With PET-OMAD-S (machine-learned potential), we obtain for ordered Sn0.0625Ge0.75Si0.1875 (#156) a lowest zone-center optical phonon frequency (negative if imaginary) of 26.42 cm⁻¹.
With LDA, we obtain for SrHfAu2 (P4/mmm) a lowest zone-center optical phonon frequency (negative if imaginary) of 76.71 cm⁻¹.
With r²SCAN, we obtain for MgBeCd4Se2Te4 (#5) (-1% uniaxial strain along [010]) a lowest zone-center optical phonon frequency (negative if imaginary) of 35.31 cm⁻¹, an average ε∞ of 6.751 and a direction-averaged n(0) of 2.598.
Calculations on PtHgF6 (#148) with LDA yield a lowest zone-center optical phonon frequency (negative if imaginary) of 100.9 cm⁻¹, an average ε∞ of 3.911, a direction-averaged n(0) of 1.978 and a Δn (ne − no) of 0.092.